Simulation summary

Ca4ZnO5 (space group I4), (100) surface, 11.0 Å film by r²SCAN => ionization energy 4.20 eV
SbS2 (space group C2/m, monoclinic), isolated sheet, 2 layers by optB88-vdW => ionization energy 5.03 eV
AlAsSiS (space group P3m1), sheet, 3 layers by HSE06+D3 (remark: doubtful) => ionization energy 6.24 eV
SiGe (space group Cm), (010) surface, 3.9 Å film, hydrogen-capped by HSE06@PBE => ionization energy 5.39 eV
monoclinic ZrO2 (space group P2_1/c, monoclinic), (110) slab, 10.9 Å film by DFT-LDA => ionization energy 6.24 eV
VSe2 (space group P-6m2, hexagonal), isolated sheet, 4 layers by r2SCAN+D3(BJ) => ionization energy 5.50 eV
CsLiCdO2 (space group P-1), (010) surface, 16.9 Å film by BLYP+D3(BJ) => ionization energy 3.27 eV
Tl2Cu2HfS4 (space group C2/m, monoclinic), (010) slab, 3.7 Å film by GGA-PBEsol => ionization energy 5.23 eV
Tl2SeI4 (space group I4/mmm, tetragonal), (101) slab, 17.6 Å film by HISS => ionization energy 6.13 eV
Pb3Sn2S3Se2 (space group I4mm), (100) surface, 8.4 Å film by HSE => ionization energy 4.78 eV
SrRu2O6 (space group P-31m), (11-20) surface, 5.2 Å film by GGA-PBEsol => ionization energy 5.10 eV
Sr3As2 (space group Immm, orthorhombic), (010) slab, 11.9 Å film by r2SCAN+rVV10 => ionization energy 3.14 eV
Te (space group P3_121, trigonal), (0001) slab, 6.0 Å film by GGA-PBEsol => ionization energy 5.40 eV; vs experiment: Te (P3121): ionisation energy 4.9 eV (sum of gap and electron affinity)
Al2TeSe4 (space group I4/m, tetragonal), (100) slab, 11.2 Å film by HSE => ionization energy 6.42 eV
In2Te5 (space group C2/m, monoclinic), isolated sheet, 4 layers by r2SCAN+D3(BJ) => ionization energy 5.10 eV
Ba2MgAs2 (space group Cmc2_1, orthorhombic), (100) slab, 6.8 Å film by HSE => ionization energy 3.45 eV